Fm-3m Au(111)/P-3m1 CaO$_2$H$_2$(0001) interface; r2SCAN+rVV10 (remark: this method failed a lab check: work of separation); interfacial work of separation 0.428 J m⁻²
bilayer with PbO on top of BiOBr; r2SCAN+rVV10 with HSE06 band edges; conduction band lineup (PbO measured from BiOBr) 2.97 eV
P-3m1 CaMg$_2$Bi$_2$(0001)/I4$_1$/a BaWO$_4$(001) interface; r2SCAN+rVV10; interfacial work of separation 0.823 J m⁻²; minimum interfacial distance 1.99 angstrom; potential step due to the interface dipole 0.726 eV
P6$_3$/mmc Ti(0001)/P4/nmm BaZrN$_2$(001) interface, fit 2; r2SCAN+rVV10 (remark: this method failed a lab check: work of separation); interfacial work of separation 1.71 J m⁻²
C2/c Cu$_6$Sn$_5$(110) contact to Fm-3m CaS(100); r2SCAN+rVV10 with HSE06 band edges (remark: this method failed a lab check: a barrier's change between two metals on one substrate); Schottky barrier Φ$_n$ 1.26 eV; Schottky barrier Φ$_p$ 2.14 eV
Pm-3m Sr$_3$BiN(100)/P4/nmm WO$_3$(001) heterojunction; r2SCAN+rVV10 with HSE06 band edges; valence band lineup (Sr$_3$BiN measured from WO$_3$) 1.86 eV; conduction band lineup (Sr$_3$BiN measured from WO$_3$) 0.925 eV
Pna21 CdP2(100) on R-3m Sr3V2O8(01-15), fit 2; r2SCAN+rVV10; interfacial work of separation 0.653 J m⁻²; minimum interfacial distance 2.27 angstrom; potential step due to the interface dipole 0.616 eV
Fm-3m YSe(100)/F-43m GaSb(100) interface; r2SCAN+rVV10 (remark: this method failed a lab check: work of separation); interfacial work of separation 0.975 J m⁻²